First-principles data

BaSrPd₄As₄ (Cmmm, no. 65) / DFT-r2SCAN (remark: doubtful: it includes the strain energy of another functional's geometry) / SrPd₂As₂–BaPd₂As₂ mixing energy (I4/mmm endmembers as reference): 4.517 meV per atom